DFT results

- Si dangling bond (backed by two Si and one O) with added F near the interface of SiO2 on Si(001) (model 3), at a depth of 0.8 Å in the Si from interface 2: HSE06 (remark: one site in one model; shallow levels aren't counted; a lower structure may be missing) stable charge state throughout the Si band gap 0.00 e
- O vacancy near the interfaces of HfO2 over SiO2 on Si(001), site bound to 2 Si in amorphous SiO2, 0.1 Å from interface 1, where SiO2 meets the upper (001) face of silicon: HISS (remark: one site in one model; shallow levels aren't counted) stable charge state throughout the Si band gap 0.00 e
- an O vacancy with added NH near the interface of Si4O5N2 on Si(001), 0.3 Å into the amorphous Si4O5N2 from interface 1: TASK (remark: one site in one model; shallow levels aren't counted) stable charge state throughout the Si band gap 0.00 e
- Si dangling bond (backed by three Si) with added NH2 near the interface of HfO2 on Si(001), depth 0.6 Å in the Si, upper (001) face against HfO2, interface 1: r2SCAN (remark: one site in one model; shallow levels aren't counted; a lower structure may be missing; the passivant also bonds to other atoms) stable charge state throughout the Si band gap 0.00 e